Zn<sub>2</sub>Au<sub>2</sub>YLa<sub>2</sub>Si<sub>4</sub> [Immm, orthorhombic] / r²SCAN / R at λ = 450 nm: 48 % / R at λ = 550 nm: 46 % / R at λ = 633 nm: 47 % / R at λ = 650 nm: 47 %
Zr2NbTe6 [C2/m] / r²SCAN+rVV10 / elastic stiffness constant C<sub>44</sub>: 19.9 GPa / elastic stiffness constant C<sub>55</sub>: 22.4 GPa / elastic stiffness constant C<sub>66</sub>: 15.1 GPa / elastic stiffness constant C<sub>15</sub>: 4.5 GPa / elastic stiffness constant C<sub>25</sub>: 4.1 GPa / elastic stiffness constant C<sub>35</sub>: 12.5 GPa
CuFeCrO4 [P4122] / r²SCAN+U / in-plane (ab) electron effective mass: 6.3 m_0 / electron mass parallel to the c-axis: 2.8 m_0
PtLaSr [Pmmn, orthorhombic] / r²SCAN+rVV10 / ε″ (interband, 3 eV): 3.5 / ε″ (interband, 5 eV): 5.0